{"compound": "ZrPdS4", "space_group": "P2/m", "system": "+1.2% isotropic strain within the (100) plane", "method": "r2SCAN+rVV10", "cell volume per atom [A^3/atom]": 20.8}
{"compound": "ordered Sn0.25Ge0.75O2", "space_group": "Cmmm", "system": "uniaxially strained by -3% along [001]", "method": "GGA-PBE", "remark": "doubtful", "orientationally averaged electronic relative permittivity ε_r,∞": 4.524, "directionally averaged long-wavelength refractive index": 2.127}
{"compound": "CuScSe2", "space_group": "I-42d", "system": "fixed CuInSe2 cell", "method": "GGA-PBE", "mean nearest-neighbor separation [Å]": 2.519, "mean Sc-site bond distance (CN = 4) [Å]": 2.605}
{"compound": "ordered W0.5Mo0.5STe", "space_group": "P-6m2", "method": "MACE-MPA-0+D3(BJ) (machine-learned potential)", "lowest optical phonon frequency at Γ (imaginary shown as negative) [cm^-1]": 16.34}
{"compound": "In5Al3N8", "space_group": "C2/m", "system": "+1% biaxial strain in the (010) plane, other dimensions held", "method": "SevenNet-l3i5 (machine-learned potential)", "ΔE vs. the undeformed cell [meV atom⁻¹]": 3.266, "average in-plane stress (tensile positive) [GPa]": 4.517}
{"compound": "LiInBr2I2", "space_group": "P2/m", "method": "MACE-MPA-0+D3(BJ) (machine-learned potential)", "Hill-averaged shear modulus G_H [GPa]": 8.12, "VRH Young's modulus [GPa]": 21.23, "Poisson's ratio (Voigt–Reuss–Hill average)": 0.307}
{"compound": "InAl2Sb3", "space_group": "P3m1", "method": "LDA", "CBM effective mass [m0]": 0.04}
{"compound": "Sc2AlN3", "space_group": "I4/mmm", "method": "PET-OMat-S+D3(BJ) (machine-learned potential)", "lowest optical phonon frequency at Γ (imaginary shown as negative) [cm^-1]": 120.2}
{"compound": "ordered Mo0.25W0.75S1.5Se0.5", "space_group": "Cm", "system": "uniaxial [001] strain of +1.6%, laterally clamped", "method": "r²SCAN", "orientationally averaged effective hole mass (harmonic average) [m0]": 0.653}
{"compound": "CoPdTe4", "space_group": "P2/m", "system": "-2.4% biaxial strain in the (001) plane, other dimensions held", "method": "LDA", "remark": "doubtful", "ΔE vs. the undeformed cell [meV atom⁻¹]": 13.37}
{"compound": "Sn3Ge2C9", "space_group": "R3m", "method": "rev-vdW-DF2", "electronic density of states near the Fermi level (within about 0.4 eV) [states/eV per atom]": 0.123}
{"compound": "TeMoO6", "space_group": "P4mm", "method": "SevenNet-0 (machine-learned potential)", "remark": "without LO-TO splitting", "highest Γ-point phonon frequency [cm^-1]": 919}